Calculations on a C atom (bonded to 3 H and C; 0.9 Å above the adsorbate-free surface's top heavy atom) of intact adsorbed iPrOH on dehydrated amorphous SiO2 surface exposing strained silicon atoms and bearing 1.4 free OH groups per square nanometer (0.69 nm⁻² coverage) with PBEsol ΔSCF on r²SCAN+rVV10 geometries (remark: its lab check passed, but had no case like this; one small patch, and a learned potential made the glass; the surface is metastable, as it has a lower form; at best metastable, as a reacted form is lower) yield a core-level C 1s binding energy (from the vacuum level of the adsorbate-free surface, calibrated to one measured line) of 291.19 eV.
With RPBE ΔSCF on r²SCAN+rVV10 geometries, we obtain for a C atom (bonded to 3 H and Pt; one of 2 alike) of intact adsorbed Pt(MeCp)Me3 on Ru(0001) with a quarter monolayer of atomic oxygen adsorbed at hcp hollows in a (2×2) arrangement (0.99 nm⁻² coverage) (remark: its lab check passed, but had no case like this; partly dissociated, with a bond stretched by over 18%) a core-level C 1s binding energy (from the Fermi level, calibrated to one measured line) of 283.97 eV.